Computed values

Within r2SCAN meta-GGA, orthorhombic Y$_3$Cu$_3$AlIn$_2$ (#40) is found to have a density of states within about 0.4 eV of the Fermi level of 0.485 states/eV per atom and an energy relative to the Amm2 order with 67% unlike pairs of 5.075 meV/atom.

Within DFT (PBEsol), monoclinic Y$_4$Au$_4$SiGe$_3$ (#8) (biaxially strained by +2.4% in the (010) plane, cell otherwise fixed) is found to have a density of states within about 0.4 eV of the Fermi level of 0.390 states/eV per atom, an energy relative to the unstrained cell of 15.45 meV/atom and a mean in-plane stress, positive in tension of 4.832 GPa.

Ba3Mn2O3S4 (P63) (on the lattice of Ba3V2O3S4) was studied in r2SCAN meta-GGA, where its density of states within about 0.4 eV of the Fermi level equals 0.185 states/eV per atom, its spin polarisation near the Fermi level equals 99.45 % and its largest spin moment on one atom equals 3.840 μB.

MnNi2Sb (P4/mmm) was studied in r2SCAN meta-GGA, where its density of states within about 0.4 eV of the Fermi level equals 0.663 states/eV per atom and its largest spin moment on one atom equals 3.794 μB.

NiAlCl6 (C2/m) was studied in rev-vdW-DF2, where its density of states within about 0.4 eV of the Fermi level equals 0.356 states/eV per atom, its spin polarisation near the Fermi level equals 82.08 % and its largest spin moment on one atom equals 0.676 μB.

Within DFT-LDA, monoclinic Ta$_2$InSe$_2$S$_2$ (#9) (Cc chemical order, 71% hetero-pairs) is found to have a density of states within about 0.4 eV of the Fermi level of 0.416 states/eV per atom.

cubic MnRuZnGa (#216) (AFM ↑↑↓↓) was studied in WC, where its density of states within about 0.4 eV of the Fermi level equals 0.733 states/eV per atom, its largest spin moment on one atom equals 3.006 μB and its energy relative to the parallel start equals 228.1 meV per Mn atom.

triclinic Pt$_7$Ni$_4$ (#2) (biaxial ε$_∥$ = -2%, (010) plane) was studied in DFT (PBEsol), where its density of states within about 0.4 eV of the Fermi level equals 1.499 states/eV per atom, its spin polarisation near the Fermi level equals -28.53 %, its largest spin moment on one atom equals 0.648 μB, its energy relative to the unstrained cell equals 12.30 meV/atom and its mean in-plane stress, positive in tension equals -7.250 GPa.

Within EV93, tetragonal Cr$_2$PdCu (#123) is found to have a density of states within about 0.4 eV of the Fermi level of 0.987 states/eV per atom and a largest spin moment on one atom of 2.456 μB.

UPb3 (P4/mmm) was studied in DFT-LDA, where its density of states within about 0.4 eV of the Fermi level equals 1.957 states/eV per atom and its largest spin moment on one atom equals 2.185 μB. When UPb3 (AuCu3 type, Pm-3m) is measured, the ordered moment is 1.7 μB (for U, neutron diffraction or Mössbauer).

Within HSE06 hybrid DFT, monoclinic HfZr$_2$Pd$_4$As$_4$ (#6) (+2.25% uniaxial strain parallel to [001]) (remark: doubtful: the average over energy may be far from the value at the Fermi level itself, and can even change the other way) is found to have a density of states within about 0.4 eV of the Fermi level of 0.118 states/eV per atom.

Within DFT (PBEsol), cubic MnF$_3$ (manganese(III) fluoride) (#221) (FM state) is found to have a density of states within about 0.4 eV of the Fermi level of 0.140 states/eV per atom, a spin polarisation near the Fermi level of 99.85 % and a largest spin moment on one atom of 3.669 μB. As measured, MnF3 (monoclinic, C2/c) has an ordered moment of 4 μB (for Mn, 4.2 K).